Simulation summary

Calculations on La2Rh4GaGe3 (P-4m2) with DFT-r2SCAN yield a Ga 4s PDOS per atom integrated over occupied states of 1.1, a centre of gravity of the occupied Ga 4s states with respect to the Fermi energy of -6.69 eV, a Ga 4p PDOS per atom integrated over occupied states of 1.9, a centre of gravity of the occupied Ga 4p states with respect to the Fermi energy of -3.24 eV, a Ge 4s PDOS per atom integrated over occupied states of 1.3 and a centre of gravity of the occupied Ge 4s states with respect to the Fermi energy of -9.20 eV.

With DFT-r2SCAN, we obtain for HoScO2Se (P2_1/m) a m_h* along b of 0.30 m₀, a hole effective mass at 18° from the normal to the ab plane of 1.9 m₀ and a hole effective mass m_h* at 18° from [100] of 12 m₀.

With DFT-r2SCAN, we obtain for BaNiAs2 (Fmm2) an As 4p PDOS per atom integrated over occupied states of 4.0 and a centre of gravity of the occupied As 4p states with respect to the Fermi energy of -3.07 eV.

Calculations on Ba7AgBi2O2 (I4/mmm) with r2SCAN+rVV10 yield a net spin moment of 0.00 μB/atom.